{"compound": "Ga1 Nd1 Te2", "space_group": "No. 11", "method": "the study of doping limits (r2SCAN+rVV10, against HSE06's band edges)", "n-type doping limit below the conduction-band bottom [eV]": 0.41, "p-type doping limit above the valence-band top [eV]": -0.04}
{"compound": "Ag2 Be1 Si1 Te4", "space_group": "No. 82", "system": "neutral Si vacancy (V_Si)", "method": "r2SCAN meta-GGA", "change of the net moment by a vacancy [μB]": 0.00}
{"compound": "Cd8 Ge1 Sb15 Si8", "space_group": "No. 5", "method": "HSEsol", "density [g/cm³]": 5.42, "energy above competing phases [meV/atom]": 91}
{"compound": "Ca7PbMo8O32", "space_group": "I-4", "method": "r2SCAN meta-GGA", "magnetic moment [μB/atom]": 0.00}
{"compound": "Ruddlesden-Popper Sr2TiO4", "space_group": "I4/mmm", "method": "r2SCAN meta-GGA", "remark": "no self-trapped carrier was found", "electron self-trapping energy [eV]": 0.00}
{"compound": "Ge2 Sb1 Te4", "space_group": "No. 12", "method": "r2SCAN+rVV10", "elongation of the equilibrium shape": 1.07, "flatness of the equilibrium shape": 1.332, "share of the equilibrium shape on its main form of face [%]": 30, "mean surface energy of the equilibrium shape [J/m²]": 0.30, "formation energy of a 5 nm particle [eV per atom]": 0.064, "sphericity of the equilibrium shape": 0.91}
{"compound": "wurtzite-derived cadmium germanium nitride", "method": "r2SCAN meta-GGA", "electrons' distance to the next band at their edge [eV]": 3.03, "holes' least distance to the next band, among the states near their edge [eV]": 0.00, "hole mass in the lightest direction [mₑ]": 0.82, "hole mass in the heaviest direction [mₑ]": 3.78, "distance from the holes' edge to the other spin's [eV]": 0.00, "holes' distance to the next band at their edge [eV]": 0.00}
{"compound": "Cu4 Se3 Tl1", "space_group": "No. 123", "method": "r2SCAN meta-GGA", "magnetic moment [μB/atom]": 0.00}
{"compound": "Ba15 Cu8 Na1 O24", "space_group": "No. 5", "method": "r2SCAN+U", "formation energy [eV/atom]": -2.17}
{"compound": "ordered TiGe0.25Si0.75", "space_group": "No. 11", "system": "(100) surface plane", "method": "DFT (PBEsol)", "surface energy [J/m2]": 1.97}
{"compound": "Al1 Ca3 Na3 Sb4", "space_group": "No. 186", "method": "r2SCAN+rVV10", "bulk modulus [GPa]": 34}
{"compound": "Sr8Y3Cu8FeNb4O32", "space_group": "Imm2", "method": "r2SCAN+U", "remark": "the magnetic order is undecided", "largest atomic moment [μB]": 3.89, "magnetisation [T]": 0.08, "lead of parallel spins over the best other order [meV per magnetic atom]": -138}